DFT results

Task: estimate the optB86b-vdW result for NbW2MoTe8 [Pmm2] (remark: doubtful).
Answer: D(E) averaged from about 0.4 eV below to about 0.4 eV above EF 0.312 states/eV per atom

Q: What does GGA-PBEsol give for hexagonal CrMnNi2As2 [P-62m, #189] (biaxial ε∥ = +1%, (0001) plane)?
A: The D(E) averaged from about 0.4 eV below to about 0.4 eV above EF is 0.639 states/eV per atom, the spin polarization near EF is -10.78 %, the max. atomic spin moment ms is 2.968 μ_B, the E_strain is 1.646 meV per atom and the mean in-plane stress σ∥ (positive = tensile) is 2.147 GPa.

Q: What does GGA-PBE give for cubic Fe5CdO8 [F-43m, #216]?
A: The D(E) averaged from about 0.4 eV below to about 0.4 eV above EF is 0.540 states/eV per atom, the spin polarization near EF is -40.04 % and the max. atomic spin moment ms is 3.828 μ_B.

Task: estimate the rSCAN result for orthorhombic TiMo2ReS8 [Imm2, #44] (+1% axial strain in the [100] direction).
Answer: D(E) averaged from about 0.4 eV below to about 0.4 eV above EF 0.166 states/eV per atom

Q: What does GGA-PBE give for Pb5Si6 [C2/c] (at 6 GPa)?
A: The D(E) averaged from about 0.4 eV below to about 0.4 eV above EF is 0.426 states/eV per atom.

Task: estimate the GGA-PBE result for monoclinic MoVSn2Se8 [P2/m, #10].
Answer: D(E) averaged from about 0.4 eV below to about 0.4 eV above EF 0.580 states/eV per atom

Q: What does r²SCAN give for monoclinic Hf3WGe3Si5 [P2, #3]?
A: The D(E) averaged from about 0.4 eV below to about 0.4 eV above EF is 0.260 states/eV per atom.

Q: What does GGA-PBE give for RhCo5Al6 [P4/mmm] (remark: doubtful)?
A: The D(E) averaged from about 0.4 eV below to about 0.4 eV above EF is 0.412 states/eV per atom.

Q: What does rev-vdW-DF2 give for PbGe2SnTe5 [P3m1] (P3m1 order with 20% unlike pairs)?
A: The D(E) averaged from about 0.4 eV below to about 0.4 eV above EF is 0.494 states/eV per atom.

Task: estimate the GGA-PBE result for orthorhombic diruthenium phosphide [Pnma, #62] (biaxial ε∥ = -0.5%, (001) plane).
Answer: D(E) averaged from about 0.4 eV below to about 0.4 eV above EF 0.880 states/eV per atom

Task: estimate the vdW-DF-C09 result for TaMo2ReS8 [Pmm2] (-1.5% biaxial strain in the (010) plane, other dimensions held).
Answer: D(E) averaged from about 0.4 eV below to about 0.4 eV above EF 0.388 states/eV per atom

Q: What does GGA-PBEsol give for monoclinic WVO4 [P2/c, #13]?
A: The D(E) averaged from about 0.4 eV below to about 0.4 eV above EF is 0.535 states/eV per atom, the spin polarization near EF is 57.84 % and the max. atomic spin moment ms is 1.964 μ_B.

Task: estimate the WC result for W2Mo2GeSi7 [P4mm].
Answer: D(E) averaged from about 0.4 eV below to about 0.4 eV above EF 0.130 states/eV per atom

Q: What does GGA-PBEsol give for AuAg9InSn [P4mm] (+1% uniaxial strain along [001])?
A: The D(E) averaged from about 0.4 eV below to about 0.4 eV above EF is 0.286 states/eV per atom, the E_strain is 0.199 meV per atom and the uniaxial tensile stress (negative in compression) is 0.192 GPa.

Task: estimate the SCAN result for monoclinic Mo12Pt2AgAl [P2/m, #10] (biaxial ε∥ = -1%, (010) plane).
Answer: D(E) averaged from about 0.4 eV below to about 0.4 eV above EF 0.748 states/eV per atom, E_strain 4.594 meV per atom and mean in-plane stress σ∥ (positive = tensile) -5.460 GPa

Q: What does vdW-DF2 give for tetragonal Ru2Ni3Zn [P4/mmm, #123]?
A: The D(E) averaged from about 0.4 eV below to about 0.4 eV above EF is 1.090 states/eV per atom.